According to LDA, CdPSbSn (Cc, No. 9) has a shear modulus (Hill average) of 25.79 GPa, a Young's modulus (Hill average) of 66.92 GPa and a Poisson's ratio (Hill average) of 0.297. At the PET-OMat-S (machine-learned potential) level, Zr6IrTeSe (P-62c) shows a shear modulus (Hill average) of 45.71 GPa, a Young's modulus (Hill average) of 120.8 GPa, a highest zone-centre vibration of the computed cell of 229.0 cm⁻¹, an energy of mixing from Zr6IrTe2 and Zr6IrSe2 in the P-62m structure of 11.39 meV/atom, a Poisson's ratio (Hill average) of 0.322 and a longitudinal speed of sound in a polycrystal of 4.588 km/s. According to PET-OMAD-S (machine-learned potential), Rh2ScSi (I4/mmm, No. 139) has a shear modulus (Hill average) of 70.23 GPa, a Young's modulus (Hill average) of 187.9 GPa, an elastic constant C11 of 254.4 GPa, an elastic constant C12 of 172.4 GPa, an elastic constant C13 of 158.8 GPa and an elastic constant C33 of 249.6 GPa. According to EAM (force field), FeCoPt (Imm2) has a shear modulus (Hill average) of 46.74 GPa, a Young's modulus (Hill average) of 129.8 GPa, a Poisson's ratio (Hill average) of 0.389, a longitudinal speed of sound in a polycrystal of 4.255 km/s, a transverse speed of sound in a polycrystal of 1.817 km/s and an elastic Debye temperature of 266.2 K. According to PET-OMAD-S (machine-learned potential), AsRu4S4Sb3 (P1, No. 1) has a shear modulus (Hill average) of 86.22 GPa, a Young's modulus (Hill average) of 214.2 GPa, a highest zone-centre vibration of the computed cell of 423.6 cm⁻¹, an energy of mixing from RuAsS and RuSbS in the P21 structure of 5.131 meV/atom, a Poisson's ratio (Hill average) of 0.242 and a longitudinal speed of sound in a polycrystal of 5.753 km/s. According to SevenNet-l3i5 (machine-learned potential), CdHg2S3SeZn (Pm, No. 6) has a shear modulus (Hill average) of 15.89 GPa, a Young's modulus (Hill average) of 43.23 GPa, a highest zone-centre vibration of the computed cell of 273.1 cm⁻¹, an energy of mixing from Cd2Hg2S3Se and Zn2Hg2S3Se in the Pm structure of 3.148 meV/atom, a Poisson's ratio (Hill average) of 0.360 and a longitudinal speed of sound in a polycrystal of 3.466 km/s. At the MACE-MPA-0 (machine-learned potential) level, BaBiIrO6Sr (P1, No. 1) shows a shear modulus (Hill average) of 34.54 GPa, a Young's modulus (Hill average) of 94.33 GPa, a highest zone-centre vibration of the computed cell of 582.9 cm⁻¹, a Poisson's ratio (Hill average) of 0.365, a longitudinal speed of sound in a polycrystal of 4.552 km/s and a transverse speed of sound in a polycrystal of 2.096 km/s. At the PET-OMat-S (machine-learned potential) level, Cd3Hg6S2Te8Zn (Cm, No. 8) shows a shear modulus (Hill average) of 14.88 GPa, a Young's modulus (Hill average) of 39.30 GPa, a highest zone-centre vibration of the computed cell of 268.1 cm⁻¹, an energy of mixing from Cd2Hg3STe4 and Zn2Hg3STe4 in the R3m structure of -10.83 meV/atom, a Poisson's ratio (Hill average) of 0.321 and a longitudinal speed of sound in a polycrystal of 2.921 km/s. According to rigid-ion Morse (force field), Ba2SrCaTi4O12 (I4mm) (remark: doubtful) has a shear modulus (Hill average) of 90.30 GPa, a Young's modulus (Hill average) of 229.4 GPa, a highest zone-centre vibration of the computed cell of 831.2 cm⁻¹, a Poisson's ratio (Hill average) of 0.271, a longitudinal speed of sound in a polycrystal of 7.351 km/s and a transverse speed of sound in a polycrystal of 4.123 km/s. At the PET-OMAD-S (machine-learned potential) level, Rh2Sn2Sr (P4/nmm, No. 129) shows a shear modulus (Hill average) of 29.64 GPa, a Young's modulus (Hill average) of 80.84 GPa, an elastic constant C11 of 132.8 GPa, an elastic constant C12 of 77.24 GPa, an elastic constant C13 of 81.68 GPa and an elastic constant C33 of 145.3 GPa. At the rVV10 level, O8P2W (P-3m1, No. 164) shows a shear modulus (Hill average) of 59.56 GPa, a Young's modulus (Hill average) of 143.1 GPa, an elastic constant C11 of 260.9 GPa, an elastic constant C12 of 87.88 GPa and an elastic constant C13 of 38.84 GPa. According to PET-OMat-S (machine-learned potential), InScYZn (P4_2/mmc, No. 131) has a shear modulus (Hill average) of 28.19 GPa, a Young's modulus (Hill average) of 73.61 GPa, an elastic constant C11 of 121.5 GPa, an elastic constant C12 of 10.00 GPa, an elastic constant C13 of 57.31 GPa and an elastic constant C33 of 76.05 GPa. At the MACE-MPA-0 (machine-learned potential) level, GeNiRu2Si2 (P4/mmm, No. 123) shows a shear modulus (Hill average) of 61.93 GPa, a Young's modulus (Hill average) of 170.7 GPa, an elastic constant C11 of 367.6 GPa, an elastic constant C12 of 160.2 GPa, an elastic constant C13 of 177.8 GPa and an elastic constant C33 of 331.5 GPa. At the PET-OMat-S (machine-learned potential) level, Sc6SnGeS4 (C2/m) shows a shear modulus (Hill average) of 33.42 GPa, a Young's modulus (Hill average) of 88.67 GPa, a highest zone-centre vibration of the computed cell of 322.7 cm⁻¹, an energy of mixing from Sc3GeS2 and Sc3SnS2 in the P-3m1 structure of 26.69 meV/atom, a Poisson's ratio (Hill average) of 0.327 and a longitudinal speed of sound in a polycrystal of 5.561 km/s. At the PBEsol level, MgNOSc (P4/mmm, No. 123) shows a shear modulus (Hill average) of 141.9 GPa, a Young's modulus (Hill average) of 338.6 GPa, an elastic constant C11 of 379.4 GPa, an elastic constant C12 of 70.14 GPa, an elastic constant C13 of 102.0 GPa and an elastic constant C33 of 350.3 GPa. At the MACE-MPA-0 (machine-learned potential) level, MnRh3Zr4 (P4/mmm, No. 123) shows a shear modulus (Hill average) of 41.36 GPa, a Young's modulus (Hill average) of 112.9 GPa, an elastic constant C11 of 197.1 GPa, an elastic constant C12 of 102.8 GPa, an elastic constant C13 of 117.1 GPa and an elastic constant C33 of 180.7 GPa. According to PET-OMAD-S (machine-learned potential), Ta2V2C3 (C2/m) has a shear modulus (Hill average) of 141.6 GPa, a Young's modulus (Hill average) of 354.1 GPa, a Poisson's ratio (Hill average) of 0.251, a longitudinal speed of sound in a polycrystal of 6.301 km/s, a transverse speed of sound in a polycrystal of 3.634 km/s and an elastic Debye temperature of 539.2 K. According to EAM (force field), Mo4TaTi2W2 (C2/m, No. 12) has a shear modulus (Hill average) of 102.9 GPa, a Young's modulus (Hill average) of 267.3 GPa, a Poisson's ratio (Hill average) of 0.299, a longitudinal speed of sound in a polycrystal of 5.544 km/s, a transverse speed of sound in a polycrystal of 2.970 km/s and an elastic Debye temperature of 389.8 K. According to MACE-MPA-0 (machine-learned potential), As3Ga2In3P2 (Cm, No. 8) has a shear modulus (Hill average) of 27.78 GPa, a Young's modulus (Hill average) of 72.34 GPa, a Poisson's ratio (Hill average) of 0.302, a Vickers hardness (empirical estimate) of 4.195 GPa, a longitudinal speed of sound in a polycrystal of 4.455 km/s and a transverse speed of sound in a polycrystal of 2.373 km/s. According to PET-MAD-S 1.6 (machine-learned potential), AgCa2Ga5 (Cmcm, No. 63) has a shear modulus (Hill average) of 31.81 GPa, a Young's modulus (Hill average) of 79.87 GPa, a Poisson's ratio (Hill average) of 0.255, a longitudinal speed of sound in a polycrystal of 4.230 km/s, a transverse speed of sound in a polycrystal of 2.425 km/s and an elastic Debye temperature of 292.6 K. According to PET-OMAD-S (machine-learned potential), Hf2Nb2Zn (I4/mmm, No. 139) has a shear modulus (Hill average) of 33.98 GPa, a Young's modulus (Hill average) of 92.81 GPa, an elastic constant C11 of 155.4 GPa, an elastic constant C12 of 100.7 GPa, an elastic constant C13 of 97.54 GPa and an elastic constant C33 of 136.8 GPa. At the PET-MAD-S 1.6 (machine-learned potential) level, F2Li5NaTe2 (I4/mmm, No. 139) shows a shear modulus (Hill average) of 31.64 GPa, a Young's modulus (Hill average) of 75.23 GPa, a highest zone-centre vibration of the computed cell of 428.9 cm⁻¹, an energy of mixing from Na3TeF and Li3TeF in the Pm-3m structure of 20.50 meV/atom, a Poisson's ratio (Hill average) of 0.189 and a longitudinal speed of sound in a polycrystal of 4.728 km/s. According to MACE-MPA-0 (machine-learned potential), calcium pyrovanadate (C2/m, No. 12) has a shear modulus (Hill average) of 28.66 GPa, a Young's modulus (Hill average) of 75.88 GPa, a Poisson's ratio (Hill average) of 0.324, a longitudinal speed of sound in a polycrystal of 6.191 km/s, a transverse speed of sound in a polycrystal of 3.159 km/s and an elastic Debye temperature of 423.1 K. At the MACE-MPA-0 (machine-learned potential) level, Ca3In4Mg (P4/mmm, No. 123) shows a shear modulus (Hill average) of 16.74 GPa, a Young's modulus (Hill average) of 42.74 GPa, an elastic constant C11 of 44.30 GPa, an elastic constant C12 of 23.02 GPa, an elastic constant C13 of 26.95 GPa and an elastic constant C33 of 44.62 GPa.